Simulation summary

[r2SCAN meta-GGA] trigonal AgC2N3 in P3121, +3% uniaxial strain along [1-100]: lowest optical phonon at the zone centre (negative if imaginary) = 10.96 cm⁻¹, mean electronic relative permittivity = 3.573, long-wavelength refractive index (mean over directions) = 1.890
[optB88-vdW] hexagonal cadmium telluride, +1% uniaxial strain along [0001]: lowest optical phonon at the zone centre (negative if imaginary) = 29.14 cm⁻¹